Computed values

hybrid DFT (HSE06) gives a (100) film of BaZnTiSe4 (about 12 Å thick (on the ordered crystal's own axes)) an electron affinity of 3.73 eV. hybrid DFT (HSE06) predicts that the Mg4 Se1 Te3(11-20) surface (R3m, rhombohedral) (4.5 Å thick layer) has an electron affinity of 2.84 eV. hybrid DFT (HSE06) predicts that the (100) surface of InGa5N6 (C2) (14.6 Å film) has an electron affinity of 4.04 eV. DFT (LDA) predicts that the B1 Bi1 O3(001) surface (P2_1/c, monoclinic) (7.9 Å thick layer) has an electron affinity of 2.75 eV. DFT (LDA) predicts that Br_Se in a sheet of Ni1 Se2 (5.56% Br doping) has an electron affinity of 5.28 eV. DFT (PBEsol) gives the Au1 Br1 Ca2 O2(11-20) surface (R-3m, rhombohedral) (9.4 Å thick layer) an electron affinity of 1.98 eV. SOGGA gives Cl_F in a sheet of Ac1 Br1 F1 I1 (1 of 9 replaced) an electron affinity of 3.08 eV. hybrid DFT (HSE06) predicts that the Ba2 Br2 C1 N2(010) surface (C2/m, monoclinic) (11.5 Å thick layer) has an electron affinity of 1.28 eV. MS-PBEl predicts that the Cd3 Mg2 S4 Se1(11-20) surface (R3m, rhombohedral) (6.2 Å thick layer) has an electron affinity of 3.36 eV. DFT (r2SCAN) predicts that the (11-20) surface of Cd5STe4 (R3m) (6.8 Å film) has an electron affinity of 3.73 eV. r2SCAN+D3(BJ) gives a 2D sheet of I7 Nb3 Te1 (P3m1, trigonal) (number of layers: 1) (remark: doubtful) an electron affinity of 4.13 eV. DFT (LDA) gives the (001) surface of LaBiO4 (C2/c) (4.1 Å film) an electron affinity of 4.94 eV. hybrid DFT (HSE06) gives a 2D sheet of F2 O6 P2 Zr1 an electron affinity of 3.06 eV. DFT (PBEsol) predicts that neutral V_Se (site 1 of 4) in a sheet of Mo3 S2 Se4 (27-atom simulation cell) (remark: doubtful) has an electron affinity of 4.34 eV. DFT (PBEsol) gives a 2D sheet of Ga3 S1 Se1 Te1 (remark: doubtful) an electron affinity of 3.76 eV. v2-sregTM predicts that the (010) surface of BaSnCuSe3 (P21/m) (8.3 Å film) has an electron affinity of 3.44 eV. DFT (r2SCAN) gives the (110) surface of BaSiF6 (Fm-3m) (12.1 Å film) an electron affinity of 1.82 eV. hybrid DFT (HSE06) predicts that the O3 Si1 Zn1(010) surface (Pnc2, orthorhombic) (7.2 Å thick layer) has an electron affinity of 3.13 eV. DFT (PBEsol) gives the Ag1 Mn1 O4(010) surface (P2_1/c, monoclinic) (8.3 Å thick layer) an electron affinity of 5.57 eV. DFT (r2SCAN) predicts that the Cd1 Se1(001) surface (P4_2/mnm, tetragonal) (6.5 Å thick layer) has an electron affinity of 3.98 eV. In the lab, Cd1 Se1 (hexagonal, P63mc) shows an electron affinity of 4.95 eV. DFT (r2SCAN) predicts that the Ge4 S2 Se1 Te1(11-20) surface (R3m, rhombohedral) (5.9 Å thick layer) has an electron affinity of 4.24 eV. PBEsol+D3 gives the H1 N1 Sr2(11-20) surface (R-3m, rhombohedral) (13.2 Å thick layer) an electron affinity of 0.38 eV. HISS+SOC gives the (10-10) surface of Ba3Se2Po (P-3m1) (4.1 Å film) an electron affinity of 2.18 eV. hybrid DFT (HSE06) predicts that the In5 S7(110) surface (C2/m, monoclinic) (7.2 Å thick layer) has an electron affinity of 4.86 eV.